First-principles data

| formula | space group | system | functional | remark | isotropic HFCC of magnesium-25 [MHz] | b(²⁵Mg) = (A∥ − a)/2 [MHz] |
|---|---|---|---|---|---|---|
| MgO | Fm3̄m, cubic | Li-on-Mg substitution, charge +1, spin 1, about Cs symmetry, nucleus: Mg with 6 O at 2.01 to 2.23 Å, 2.23 Å from the atom with the most spin, mean of 2 alike | PBEsol on HSE06 geometries | HSE06, which gave the structure, may spread the hole too far; the isotropic part lacks core polarization | 1.16 | -0.17 |